First-principles data

At the DFT (PBEsol) level, the (100) surface of MgZr2In (I4/mmm) (8.7 Å film) shows a vacuum work function of 3.85 eV. According to DFT (PBEsol), a (001)-oriented surface of Ti₂Sn (#63) (11.1 Å slab) has a vacuum work function of 4.24 eV. According to DFT (PBEsol), a (010)-oriented surface of La₅YSb₆ (#12) (13.6 Å slab) has a vacuum work function of 3.47 eV. According to mBEEF, a (100)-oriented surface of LaNiAs₂ (#129) (9.9 Å slab) has a vacuum work function of 3.87 eV. At the DFT (PBEsol) level, a (101̄0)-oriented surface of Ti₃MoAl₂ (#164) (3.9 Å slab) shows a vacuum work function of 4.04 eV. According to DFT-LDA, a (110)-oriented surface of Co₂C (#58) (12.2 Å slab) has a vacuum work function of 4.22 eV. According to DFT (r2SCAN), a (001)-oriented surface of Pt₂Ni (#139) (5.5 Å slab) has a vacuum work function of 5.39 eV. At the hybrid DFT (HSE06) level, a (112̄0)-oriented surface of YPt₂Ga (#194) (10.8 Å slab) shows a vacuum work function of 3.93 eV. According to DFT-LDA, the (100) surface of MoCoNi2 (I4/mmm) (7.0 Å film) has a vacuum work function of 4.99 eV. According to DFT-LDA, a (100)-oriented surface of ZrNi₅B₂ (#71) (6.7 Å slab) has a vacuum work function of 4.46 eV. According to HSEsol, a (001)-oriented surface of FeB-type ZrGe (10.7 Å slab) has a vacuum work function of 3.81 eV. At the DFT (r2SCAN) level, a (100)-oriented surface of Ta₃Mo (#51) (4.6 Å slab) shows a vacuum work function of 4.62 eV. At the DFT (PBEsol) level, a (100)-oriented surface of Cs₂CuMnCl₆ (#139) (14.4 Å slab) shows a vacuum work function of 5.76 eV. According to HSE12, a (110)-oriented surface of Ti₅Ru₄Rh (#123) (4.3 Å slab) has a vacuum work function of 4.39 eV. At the HSEsol level, the (001) surface of Au3O4 (P21/c) (8.1 Å film) shows a vacuum work function of 7.15 eV. At the rMS-RPBEl level, a (010) film of TaWMo2 (about 9 Å thick (on the ordered crystal's own axes), with Ru for the outermost Mo) shows a vacuum work function of 4.45 eV.